pristine TiN(100), Cl atom (bonded to Ti of the surface) of reacted SiMeCl3 (split into CH3Cl2Si (on Ti) and Cl (on Ti)), surface concentration Γ = 0.86 nm⁻²; RPBE ΔSCF on r2SCAN+rVV10 geometries (remark: its lab check passed, but had no case like this; other products may be lower); core-level Cl 2p3/2 binding energy (from the Fermi level, calibrated to one measured line): 198.04 eV
fluorinated monoclinic HfO2(-111), with 18.3 F per nm², Cl atom (bonded to Ta, and to Hf of the surface) of intact adsorbed TaCl5, coverage 0.76 per nm²; PBEsol ΔSCF on r2SCAN+rVV10 geometries (remark: its lab check passed, but had no case like this; the surface is metastable, as it has a lower form; partly dissociated, with a bond stretched by over 18%; a bond of the surface opens); core-level Cl 2p3/2 binding energy (from the vacuum level of the adsorbate-free surface, calibrated to one measured line): 206.07 eV
uncovered (100) face of Si0.5Ge0.5, reconstructed into asymmetric dimers with primitive (2×2) periodicity, Cl atom (in Cl3Si; bonded to Si; one of 3 alike) of reacted SiCl4 (split into Cl3Si (on Ge) and Cl (on Si)), surface concentration Γ = 0.82 nm⁻²; HSE06 ΔSCF on r2SCAN+rVV10 geometries (remark: its lab check passed, but had no case like this; one random arrangement of the alloy; other products may be lower); core-level Cl 2p3/2 binding energy (from the vacuum level of the adsorbate-free surface, calibrated to one measured line): 204.70 eV
adsorbate-free Ir(111), Cl atom (bonded to W, and to Ir of the surface; Cl-W 2.55 Å, Cl-surface Ir 2.40 Å; one of 2 alike) of intact adsorbed WCl5, surface concentration Γ = 0.98 nm⁻²; r2SCAN ΔSCF on r2SCAN+rVV10 geometries (remark: its lab check passed, but had no case like this); core-level Cl 2p3/2 binding energy (from the Fermi level, calibrated to one measured line): 198.08 eV
fluorinated wurtzite-phase ZnO(10-10) carrying 11.9 F/nm², Cl atom (in Cl4Ta; bonded to Ta, and to Zn of the surface; one of 2 alike) of reacted TaCl5 (split into Cl4Ta (on F, O and Zn) and Cl (on Zn)), surface concentration Γ = 0.75 nm⁻²; r2SCAN ΔSCF on r2SCAN+rVV10 geometries (remark: its lab check passed, but had no case like this; the surface is metastable, as it has a lower form; other products may be lower); core-level Cl 2p3/2 binding energy (from the vacuum level of the adsorbate-free surface, calibrated to one measured line): 206.05 eV
W(110), with half a layer of O in threefold hollows (2×1), Cl atom (in Cl3Hf; bonded to Hf; one of 2 alike) of reacted HfCl4 (split into Cl3Hf (on O and W) and Cl (on W)), coverage 0.88 per nm²; PBEsol ΔSCF on r2SCAN+rVV10 geometries (remark: its lab check passed, but had no case like this; other products may be lower); core-level Cl 2p3/2 binding energy (from the Fermi level, calibrated to one measured line): 198.67 eV
clean rutile TiO2(110) surface, Cl atom (bonded to Ti of the surface) of the adsorbed product of the step TiCl4 → TiCl3* + Cl*, surface concentration Γ = 0.87 nm⁻²; PBEsol ΔSCF on r2SCAN+rVV10 geometries (remark: its lab check passed, but had no case like this; the product may have lower forms); core-level Cl 2p3/2 binding energy (from the vacuum level of the adsorbate-free surface, calibrated to one measured line): 203.92 eV
dimerized Ge(100) (2×1) fully covered by OH/H pairs, one per dimer, with the OH groups in line along one side of the row, Cl atom (in Cl2HSi; bonded to Si; one of 2 alike) of reacted SiH2Cl2 (split into Cl2H2OSi (with OH from the slab, with no bond to the surface) and H (on Ge)), surface concentration Γ = 0.78 nm⁻²; r2SCAN ΔSCF on r2SCAN+rVV10 geometries (remark: its lab check passed, but had no case like this; other products may be lower); core-level Cl 2p3/2 binding energy (from the vacuum level of the adsorbate-free surface, calibrated to one measured line): 204.91 eV